At the r2SCAN level, a neutral silicon-on-germanium antisite defect (Si(Ge)) (site 1 of 2) in ordered Ge0.75Si0.25O2 (C2) (24-atom host supercell) shows an average displacement of first-nearest-neighbor atoms away from the defect site of -0.121 angstrom and a max. displacement of host atoms of 0.135 angstrom.
At the HSE06 level, a neutral rhodium-on-antimony antisite defect (Rh(Sb)) in LaRhNiSnSb (P4/nmm) (30-atom host supercell) shows an electronic DOS in a window of about ±0.4 eV centered on the Fermi energy of 0.494 states/eV per atom.
According to PBEsol, a (110)-oriented Ir3PtGa4 surface (P4/mmm) (t_film = 8.2 Å) has a vacuum work function of 5.05 eV.
According to BEEF-vdW, the neutral aluminum vacancy (V(Al)) (13-fold site) in LaIr2CoAl4 (R-3m) (32-atom host supercell) has an electronic DOS in a window of about ±0.4 eV centered on the Fermi energy of 0.557 states/eV per atom.
At the PBEsol level, a substitutional boron impurity at the zinc site (site 2 of 3) in CdHg2Zn3S6 (P3m1, #156) (1 in every 9 substituted) (remark: doubtful) shows a ΔE_sub of 2.91 eV.
According to HSE12s+SOC, a neutral As vacancy (site 1 of 2) in GaAl2N2As (P1) (24-atom cell) has an electronic DOS in a window of about ±0.4 eV centered on the Fermi energy of 0.110 states/eV per atom.
At the DD-PBE0 level, a lead atom occupying an antimony lattice site (Pb(Sb)) in CsCaSbCl6 (P312) (25% Pb doping) shows a computed maximum bandgap in the neighbourhood of the Fermi energy of 3.707 eV, a computed HOMO-LUMO gap of 2.281 eV, a total spin magnetic moment of the cell of 1 μ_B and a largest atomic spin magnetic moment of 0.238 μ_B.
At the rev-vdW-DF2 level, the (100) surface of HfZr2N (Cmc21) (6.4 Å film) shows an electronic DOS in a window of about ±0.2 eV centered on the Fermi energy of 0.952 states/eV per atom.